We ran LAK on r2SCAN geometries on a Zn atom (bonded to 3 O at 1.83 to 1.96 Å) in amorphous indium gallium zinc oxide with an atomic ratio of In:Ga:Zn = 1:1:4 (quenched structure 5, no defects) (remark: such values missed their lab check; a learned potential made the glass) and found that its ⁶⁷Zn C_Q is 57.3 MHz.

When a surface F atom (bonded to 2 Hf; 0.3 Å below the adsorbate-free surface's top heavy atom; one of 2 alike) beside intact adsorbed TaCl5 on fluorinated ($\bar{1}$11) face of monoclinic-phase HfO$_{2}$ carrying 18.3 fluorine atoms per square nanometer (adsorbate coverage of 0.76 per nm²) is calculated with PBEsol ΔSCF on r2SCAN+rVV10 geometries (remark: its lab check passed, but had no case like this; the surface is metastable, as it has a lower form; partly dissociated, with a bond stretched by over 18%; a bond of the surface opens), the F 1s BE (vs. E$_{vac}$ of the adsorbate-free surface, one-point calibration to experiment) is 692.00 eV.